DFT results

tetragonal Al<sub>2</sub>CuTi<sub>2</sub> (space group #107) / SevenNet-l3i5 (machine-learned potential) / mean atomic volume: 14.9 Å³/atom
monoclinic Ga<sub>2</sub>Cs<sub>2</sub>As<sub>2</sub>O (space group #12), +2.25% shear strain between [100] and [010] / PBE0 / theoretical bandgap: 2.34 eV
tetragonal Al<sub>2</sub>NiPt (space group #119) / r2SCAN meta-GGA / E<sub>form</sub>: -0.81 eV per atom
Ca2SnGeCl8 (space group P-1) / DFT-LDA (remark: doubtful) / m<sub>h</sub>* (harmonic average over directions): 1.226 m_0
tetragonal CuZnO<sub>2</sub> (space group #123) / r2SCAN+rVV10 / theoretical bandgap: 0.00 eV
cubic ZnSr<sub>2</sub>Mg (space group #225) / MACE-MPA-0 (machine-learned potential) / Hill-averaged shear modulus G<sub>H</sub>: 14.38 GPa / VRH Young's modulus: 35.15 GPa / elastic stiffness constant C<sub>11</sub>: 34.78 GPa / elastic stiffness constant C<sub>12</sub>: 14.19 GPa / elastic stiffness constant C<sub>44</sub>: 18.00 GPa / Poisson's ratio ν<sub>H</sub> in the Hill approximation: 0.222
monoclinic NiCa<sub>2</sub>N<sub>2</sub> (space group #12) / r2SCAN meta-GGA / density ρ: 3.686 g/cc / mean NN distance: 2.043 Å / lattice constant a: 10.71 Å / unit cell dimension b: 4.915 Å / c-axis length: 6.794 Å / ∠(a, c) of the conventional cell: 122.8 °
trigonal CdPb<sub>2</sub>I<sub>6</sub> (space group #162), -2.25% biaxial strain in the (0001) plane / r2SCAN+D3(BJ) / strain-induced change in total energy: 4.679 meV atom⁻¹ / average in-plane stress (tensile positive): -0.832 GPa
Sc3HfZn4 (space group P4/mmm) / r2SCAN meta-GGA / phonon resistivity ρ<sub>ph</sub> perpendicular to c at T = 300 K: 29.30 uOhm cm / ρ<sub>ph</sub>(300 K) along c: 56.24 uOhm cm / electron-phonon coupling strength λ: 0.290 / average distance an electron travels between collisions at 300 K: 4.697 nm
tetragonal Al<sub>3</sub>Ru<sub>2</sub>Ca (space group #123) / rev-vdW-DF2 (remark: without LO-TO splitting) / highest phonon wavenumber at q = 0 (without LO–TO splitting): 368 cm⁻¹
rhombohedral Zn<sub>4</sub>Cd<sub>3</sub>Te<sub>7</sub> (space group #160) / r2SCAN+rVV10 / mean atomic volume: 30.8 Å³/atom
hexagonal InY<sub>2</sub>RbS<sub>4</sub> (space group #187) / HSE06 hybrid DFT / theoretical bandgap: 2.37 eV
cubic In<sub>3</sub>AlN<sub>4</sub> (space group #215) / rSCAN / mean atomic volume: 14.1 Å³/atom
rhombohedral Zn<sub>2</sub>CdBe<sub>2</sub>S<sub>5</sub> (space group #160), at 16 GPa / r2SCAN meta-GGA / volumetric strain: -14.16 %
tetragonal Be<sub>2</sub>SrP<sub>2</sub> (space group #139) / HSE03 / theoretical bandgap: 1.15 eV
tetragonal Nb<sub>3</sub>Hf<sub>4</sub> (space group #139) / PET-OMat-S (machine-learned potential) (remark: without LO-TO splitting) / highest phonon wavenumber at q = 0 (without LO–TO splitting): 164 cm⁻¹